Simulation summary

When gaseous La(OH)(OiPr)2⁺ (doublet, cation of: hydroxodiisopropoxolanthanum) is calculated with ωB97X-D3(BJ), the lowest Hirshfeld spin population on one isopropoxo ligand is 0.01 and the highest Hirshfeld spin population on one isopropoxo ligand is 0.97.